Simulation summary

With transition-state theory on rev-vdW-DF2//r2SCAN+rVV10, we obtain for the reaction [C4H10N]* + HfCl4 → Cl* + [C4H10N]HfCl3 at a full inhibitor layer of butylamine (bound by BuNH2 → C4H10N* + ½ H2; 6.1 per nm²) on clean Cu(111) (lateral cell area 1.48 nm², under 10 Pa of gas) (remark: not checked against measurements; from a constrained structure, not a true saddle; with estimated vibrations) a log10 of the first-order rate constant for reaction of the adsorbed species, in s⁻¹, at 250 °C of -14.3.
Calculations on a B–O defect pair (BC–OC) in 4H-SiC (4H polytype, charge 0, spin 1/2, on the hexagonal site of C and the quasi-cubic site of C, about Cs symmetry, nucleus: C with 4 Si at 1.87 to 1.88 Å, 1.87 Å from the atom with the most spin) with DD-PBE0 on HSE06 geometries yield a carbon-13 contact hyperfine coupling of 6.09 MHz, a dipolar ¹³C hyperfine coupling constant T (A∥ = a_iso + 2T) of 3.46 MHz and a N↑ − N↓ in the atom's Voronoi cell of 0.041 electrons.